DFT results

| Formula | Case | Method | Remark | Transition level above valence band of diamond (+1/0) [eV] |
|---|---|---|---|---|
| a C dangling bond (backed by three C) near the interface of SiO2 on diamond(111) | 0.9 Å into the diamond from interface 2 | DFT-HSE06 | one site in one model; one charge is only metastable; this method failed its lab check on Si and SiC | -0.04 |